Calculated properties

With RPBE//r²SCAN+rVV10, we obtain for the reaction Si-H* + AlH3(NMe3) → Si-AlH2(NMe3)* + H2 (ligand exchange on a hydrogen-ended surface) on Si(100)-(2×1), with one H on each dimer atom (1.18 nm² cell) (remark: not checked against measurements) an activation barrier (from the adsorbed state) of 1.11 eV, a transition-state energy (relative to the separated reactants) of 1.37 eV and a reverse barrier (from the adsorbed products) of 1.16 eV. Calculations on Al(CH3)2 adsorbed on Al-terminated θ-CuAl2(001) precovered with 2.2 Me-amd per nm² (1.83 nm² cell, Me-amd: N,N'-dimethylacetamidinate) with rev-vdW-DF2 (remark: the layer has a lower arrangement that the search missed) yield a shortest bond from adsorbate Al to surface Al of 2.62 Å, a Al-C bond length within the adsorbate of 2.00 Å and a C-H bond length within the adsorbate of 1.10 Å. With transition-state theory on PBEsol with r²SCAN+rVV10's prefactor, we obtain for a lone Os ad-atom on Rh(100) (remark: the same calculation in r2SCAN+rVV10 missed its lab check on barriers; the prefactor is assumed, and may be tenfold off) a rate per path of exchange with a surface atom (25 °C) of 1.9 s⁻¹, a rate per path of exchange with a surface atom (100 °C) of 510 s⁻¹, a rate per path of exchange with a surface atom (250 °C) of 310000 s⁻¹ and a rate per path of exchange with a surface atom (400 °C) of 1.1e+07 s⁻¹. Calculations on the reaction 1/2 S2(g) → S(surface) on bare Cu(100) following sulfur adsorption, 7.9 × 10¹⁴ cm⁻² S added (periodic surface cell, 1.01 nm² in area) with rev-vdW-DF2//r²SCAN+rVV10 (remark: r2SCAN+rVV10 missed its lab check) yield a mean reaction energy (from zero up to this coverage) of -1.98 eV and a mean reaction energy (from 3.9 per nm² up to this coverage) of -1.43 eV. With r²SCAN+rVV10, we obtain for 1H-MoSe2 monolayer, free-standing, with one top-side Se point vacancy and one Cd atom (remark: not checked against measurements) a barrier to pass through the sheet from where it lands (from above) of 4.89 eV and a barrier to pass through the sheet from where it lands (from below) of 4.13 eV. With ωB97X-D3(BJ), we obtain for gaseous WF3I3 a dipole moment of 1.47 D. With harmonic transition-state theory on r²SCAN+rVV10//rev-vdW-DF2, we obtain for the reaction Al(iPr-amd)(C2H5)* → Al(iPr-amd)* + C2H5* on Al-terminated Ni2Al3(10-11) (iPr-amd: N,N'-diisopropylacetamidinate) (remark: the same calculation in rev-vdW-DF2 missed its lab check on barriers; the barrier may be far too high, as the top wasn't joined to the reactant; no saddle, as the path falls straight to the products) a log10 of the forward rate constant in s⁻¹ (200 °C) of 4.3, a log10 of the forward rate constant in s⁻¹ (300 °C) of 6.3, a log10 of the forward rate constant in s⁻¹ (400 °C) of 7.7 and a log10 of the backward rate constant in s⁻¹ (300 °C, per site at unit coverages) of 8.2. Calculations on a nearest-neighbor Al_{Zr}–Al_{Zr} pair in monoclinic ZrO2 (ground-state structure at each charge state q) with r2SCAN (remark: not checked against measurements) yield a relaxation volume (charge 0) of -9.0 Å³, a slope of the formation energy with tensile biaxial strain in the (001) plane (charge 0) of 381 meV/% and a slope of the formation energy with tensile strain under uniaxial stress along [100] (charge 0) of 72 meV/%. With r2SCAN, we obtain for the point defect Ag_{Al} in AlGa3P4 [P-43m] (chemically ordered alloy) (remark: this charge state isn't settled) a distance from the Ag atom to its nearest neighbour, P (charge 0) of 2.42 Å and a displacement of the Ag atom from the lattice site (charge 0) of 0.09 Å. Calculations on gaseous TiClBr2 (name: dibromochlorotitanium) with binary-encounter-Bethe (BEB) theory on Hartree-Fock orbitals with an ωB97M-V threshold (remark: not checked against measurements; its ionization threshold is unsure) yield a total electron-impact ionization cross section at 10 eV of 0.0495 Å², a total electron-impact ionization cross section at 12 eV of 0.241 Å² and a total electron-impact ionization cross section at 15 eV of 2.23 Å². Calculations on a Ga atom (bonded to 5 O; 3.97 Å from the defect) at interstitial H (charge +1; as a hydroxyl; nearest metals Ga at 2.4 Å, In at 2.5 Å, In at 2.8 Å, In at 2.9 Å and In at 3.0 Å) in non-crystalline In–Ga–Zn oxide with [In]:[Ga]:[Zn] = 3:2:1 with LAK on r²SCAN geometries (remark: such values missed their lab check; a learned potential made the glass) yield a quadrupole coupling C_Q of ⁷¹Ga of 15.9 MHz. With r²SCAN+rVV10//rev-vdW-DF2, we obtain for the reaction CH3CCH* → CH3C* + CH* on Co/Si-terminated CoSi2(110) (remark: not checked against measurements) a reaction energy (each species adsorbed separately) of 0.18 eV. With HSE06 on r²SCAN geometries, we obtain for an O atom (bonded to 3 Ga and 1 Zn; to 3 Ga without the defect; 2.90 Å from the defect) at an O vacancy holding one H (charge +1; as H on metal; the missing O was bonded to 1 Ga and 2 Zn; nearest metals Ga at 1.7 Å, Zn at 2.0 Å, Zn at 2.1 Å, Ga at 3.0 Å and Zn at 3.4 Å) in amorphous ternary oxide containing gallium and zinc in a mole ratio of 1 to 2 (remark: such values missed their lab check; a learned potential made the glass) a quadrupole coupling C_Q of ¹⁷O of 2.67 MHz. With DLPNO-CCSD(T)/CBS//B3LYP-D4 plus ωB97M-V/SMD solvation with no outer waters and a literature proton hydration energy, we obtain for the acid dissociation [B(C3H3O4)(OH)2(H2O)] ⇌ [B(C3H2O4)(OH)2]⁻ + H2O + H⁺ in aqueous solution (ligand, in any protonation state: malonate) (remark: the same calculation in ωB97M-V/SMD missed its lab check; the method's mean absolute error on like measurements is 4.4 log units) a pKa at 25 °C of -6.2. Calculations on a nearest-neighbor C_{Si}–Ti_{Si} pair in β-Si3N4 [P63/m] (net magnetization 1 μB (q = -1), 0 μB (q = -2), metastable geometry for q = -1) with DD-r²SCAN (remark: the spin is unsure; a lower electronic state was found; such values missed their lab check) yield an emission width at 0 K (electron capture at charge -1) of 0.61 eV and an emission width at 0 K (hole capture at charge -2) of 0.73 eV. With r2SCAN, we obtain for a regular Si atom (as a self-trapping site) near the interface of SiO2 on the polar faces of 4H-SiC (5.3 Å deep in a-SiO2 on C-face 4H-SiC (000-1), interface 2, 4 O neighbours) (remark: one site in one model; shallow levels aren't counted) a stable charge across the gap of 4H-SiC of 0.00 e.